amorphous InGaZnO4, O atom (bonded to 1 In, 1 Ga and 2 Zn; to 1 Ga and 2 Zn without the defect; 3.64 Å from the defect) at an O vacancy holding one H (charge -1; as H on metal; the missing O was bonded to 3 In and 1 Zn; nearest metals Zn at 1.7 Å, In at 2.0 Å, In at 2.3 Å, In at 2.3 Å and Zn at 3.0 Å) by DFT-r2SCAN (remark: such values missed their lab check; a learned potential made the glass; it may ionize in a larger cell; metals trap two of the electrons, and in HSE06 such forms are almost never as stable as charge +1; the sign means little, as η is near 1) => quadrupole coupling C_Q of ¹⁷O 1.41 MHz, field-gradient asymmetry η 0.91
gas-phase reaction ScCp2(NEt2) → ScCp2 + NEt2 by ωB97M-V//PBE0-D3(BJ) (remark: not checked against measurements; unsure, as CCSD(T) disagrees) => bond dissociation enthalpy at 298 K 303.0 kJ/mol, Gibbs energy of reaction at 298 K and 1 bar 235 kJ/mol, Gibbs energy of reaction at 500 K and 1 bar 191 kJ/mol, Gibbs energy of reaction at 700 K and 1 bar 149 kJ/mol
monoclinic HfO2 (space group P21/c), vacancy of Hf, net spin 0 μB at charge 0 and 1 μB at charge -1 by HISS + one-dimensional multiphonon theory with HSE06 coupling (remark: a lower electronic state was found; the carrier changes its orbital on the way; one vibration describes it poorly; from an extrapolated curve; such values missed their lab check badly, and real capture can be far faster) => direct multiphonon capture cross-section at 300 K (electron capture at charge 0) 7.4e-18 cm²
thermal ALD of RhSi on Si-terminated MnP-type RhSi(011) (b < a < c) using [RhCl(PF3)2]2 followed by SiH2Cl2, doses: 10 Pa for 2 s then 100 Pa for 10 s, with 5 s purges by a mean-field microkinetic model on RPBE//rev-vdW-DF2 (worse than guessing on published processes) (remark: this model missed its lab check; growth from the precursor alone may be false; some by-products' volatility is assumed; saturation is unsure, as dense layers rebuild the surface; self-limited growth, off the film's composition; the amount may depend on the film's assumed reach) => net Rh growth per cycle (300 °C) 1.6 atoms/nm², net Si growth per cycle (300 °C) 1.1 atoms/nm²
gaseous Ge(OH)(Me-amd)⁺, doublet, cation of: (N,N'-dimethylacetamidinato)(hydroxo)germanium by ωB97X-D3(BJ) => Ge-O distance 1.745 Å, shortest Ge-N distance (center to ligand) 1.908 Å, longest Ge-N distance (center to ligand) 1.915 Å, N-Ge-N angle 69 degrees, smallest N-Ge-O angle 111 degrees, largest N-Ge-O angle 112 degrees
Sc-substituted polar orthorhombic HfO2 with Sc on 6.25% of cation sites and 1.56% of the O sites vacant to compensate it, stress-free, one quasi-random Hf30Sc2O63 cell, uniform polarization reversal with oxygen crossing the cation planes, through Pbcm by DFT (LDA) (remark: not checked against measurements) => switching barrier 162.6 meV per formula unit, energy of the reversed state relative to the start, with the dopants left in place 1.8 meV per formula unit, spontaneous polarization (half the charge switched along c) 67.0 μC/cm²
atomic Cl adsorbate on the RuAl(100) surface with Al termination by rev-vdW-DF2 => zero-point energy change on adsorption 0.02 eV, net Bader charge on the adsorbate -0.87 e, work function change on adsorption (one adsorbate per 1.07 nm²) 0.73 eV, highest harmonic wavenumber of the adsorbate 274 cm-1
beta-Si3N4 (space group P63/m, No. 176), arsenic atom occupying a silicon lattice site (As_Si) by r²SCAN with HSE06 band edges (remark: this method missed its lab check on levels) => zero phonon line (electron capture at charge 0) 3.12 eV, relaxation energy (electron capture at charge 0) 2.15 eV, mean phonon energy (electron capture at charge 0) 61 meV, classical barrier to nonradiative capture (electron capture at charge 0) 0.11 eV, emission width at 300 K (electron capture at charge 0) 0.94 eV
(111) TB in C54 TiSi2, with a the shortest axis and c the longest by LAK + Landauer transport (remark: the same calculation in r2SCAN missed its lab check on pure metals' clean boundaries) => specific resistance 1.63 fΩ m², mean electron reflection probability 51.1 %, Landauer conductance per area 0.3147 ×10¹⁵ S/m²
amorphous oxide of In and Zn in the atomic ratio 1:3, O atom (bonded to 1 In and 3 Zn; to 1 In and 2 Zn without the defect; 3.38 Å from the defect) at an O vacancy (charge 0; the missing O was bonded to 1 In and 3 Zn; nearest metals Zn at 1.8 Å, Zn at 1.8 Å, Zn at 1.8 Å, In at 2.2 Å and Zn at 3.1 Å) by DFT-r2SCAN (remark: not checked against measurements; a learned potential made the glass; includes a lasting rearrangement of the glass; with the core hole its sign may differ) => initial-state O 1s binding-energy shift (relative to its element's mean in the defect-free film) -0.49 eV, initial-state O 1s binding-energy shift (relative to the same atom without the defect) 0.04 eV
gaseous PCl2(OtBu), name: (tert-butoxy)dichlorophosphine by ωB97M-V without VV10//ωB97X-D3(BJ) => dipole moment 2.91 D
VOF2 → VOF + F (gas phase) by r²SCAN-D4//ωB97X-D3(BJ) (remark: not checked against measurements) => bond dissociation energy at 0 K 6.05 eV